Calculated properties

When a surface W atom (bonded to 10 W, and to C of the adsorbate; level with the adsorbate-free surface's top heavy atom) beside the adsorbed product of the step SiMe3* → SiMe2* + Me* (earlier: SiMe3(NMe2) dissociates at its bond to NMe2) on adsorbate-free W(110) (surface coverage 0.88 nm⁻²) is calculated with r2SCAN ΔSCF on r2SCAN+rVV10 geometries (remark: its lab check passed, but had no case like this; the product may have lower forms), the tungsten 4f7/2 electron binding energy below the Fermi level after calibration against a single experimental peak is 31.19 eV, the tungsten 4f7/2 core-electron binding energy shift (ΔCEBE) from the same level in the substrate is -0.20 eV, the initial-state term of ΔE_B(W 4f7/2) relative to the substrate line is -0.10 eV and the final-state term of ΔE_B(W 4f7/2) relative to the substrate peak is -0.10 eV.